{"formula": "silicon (100) surface in the 2×1 reconstruction with one hydrogen atom bonded to each dimer atom", "case": "surface Si atom (bonded to 3 Si, and to Ru of the adsorbate; 1.3 Å below the adsorbate-free surface's top heavy atom; one of 2 alike) beside the adsorbed product of the step Si-H* + RuCp2 → Si-Ru(C5H5)* + CpH, coverage 0.85 per nm²", "xc": "PBEsol ΔSCF on r2SCAN+rVV10 geometries", "remark": "its lab check passed, but had no case like this; the product may have lower forms", "Si 2p3/2 XPS binding energy referred to the vacuum level of the surface before adsorption and calibrated to a single measured peak [eV]": 103.72, "Si 2p3/2 binding energy shift relative to the substrate peak [eV]": -0.27}